Within optB88-vdW//rev-vdW-DF2, Al(CH3)2Cl* + RuCl4* → Al(CH3)2Cl2* + RuCl3* on RuAl(110) (Al/Ru termination) (remark: the same calculation in rev-vdW-DF2 missed its lab check; close to its periodic image, so may depend on the cell's size; only an estimate, as no saddle converged; further bonds break past the saddle) is found to have an energy barrier measured from the isolated adsorbed reactants of 1.47 eV.